DFT results

We ran r²SCAN on Mo5 Ti1 V6 (0 1 0) (Cmmm, orthorhombic) (19.4 Å film) and found that its surface energy is 2.77 J/m2.